Simulation summary

formula & symmetry & functional & r2SCAN electronic dielectric constant & expt. \\
\hline
Cd₇Ga₈SnP₈S₈ & P1 & r²SCAN & 8.10 & - \\
Al₂Si₂O₇ & P2₁/c & r²SCAN & 2.75 & - \\
Th3P4-type Hf₃N₄ & - & r²SCAN & 10.08 & - \\
Cs₂Cd₃Te₄ (cesium cadmium telluride) & Ibam & r²SCAN & 5.60 & - \\
Hg3(AsO4)(BO3) & Pna21 & r²SCAN & 4.35 & - \\
cuprite Cu₂O & - & r²SCAN & 8.31 & electronic permittivity = 6.2 (298 K) \\
KAgHfTe₃ (potassium silver hafnium telluride) & P2₁/m & r²SCAN & 8.91 & - \\
chalcopyrite AgAlSe2 & I-42d & r²SCAN & 6.12 & - \\
TlCdHfF7 & Cmcm & r²SCAN & 2.55 & - \\
thortveitite-type Sc₂Si₂O₇ & - & r²SCAN & 3.34 & - \\
AgInTe₂ (silver indium telluride) & P4̄m2 & r²SCAN & 10.48 & AgInTe2 (I-42d): electronic permittivity = 6.48 (300 K, E perpendicular to [111]) \\
chalcopyrite ZnSiP2 & I-42d & r²SCAN & 9.47 & electronic permittivity = 9.26 (in the basal plane, 300 K, infrared reflectivity) \\
Zn₇In₈Al₈SnO₃₂ & Fmm2 & r²SCAN & 4.15 & - \\
Ba4VN4 & P-1 & r²SCAN & 13.59 & - \\
delta′-SrSiO₃ & - & r²SCAN & 2.83 & - \\
BiNbO₄ (bismuth niobium oxide) & Pbcn & r²SCAN & 5.74 & - \\
Ge₂ON₂ & Cmc2₁ & r²SCAN & 3.83 & - \\
Ga₈As₇P & F4̄3m & r²SCAN & 11.26 & GaP0.125As0.875 (alloy): electronic permittivity = 10.231 (single crystal, 87 K, infrared optical measurement) \\
wurtsalt ZnZrN₂ & - & r²SCAN & 7.91 & - \\
Ag₇CuGe₄Se₄S₈ & P1 & r²SCAN & 8.17 & - \\
La₆WO₁₂ (lanthanum tungsten oxide) & R3̄ & r²SCAN & 4.38 & - \\
Rb₃GeTe₃ & C2/c & r²SCAN & 5.02 & - \\
Sr₂SnSe₃F₂ & Pnma & r²SCAN & 4.83 & - \\
Cd₃(AsO₄)(BO₃) & Pna2₁ & r²SCAN & 3.50 & - \\
Cu₂Al₂SeS₃ & C2 & r²SCAN & 6.14 & - \\
NaGaSiO4 & P63 & r²SCAN & 2.57 & - \\
IrAsSe & P213 & r²SCAN & 15.16 & - \\
Zn₂Si₂AsP₃ & C2 & r²SCAN & 9.84 & - \\
alpha-SrTa₂O₆ & - & r²SCAN & 4.46 & - \\
Bi7Ta3O18 & P1 & r²SCAN & 5.53 & - \\
B-Nb2O5 & C2/c & r²SCAN & 5.64 & - \\
wurtz-kesterite Ag₂ZnSiS₄ & - & r²SCAN & 5.85 & - \\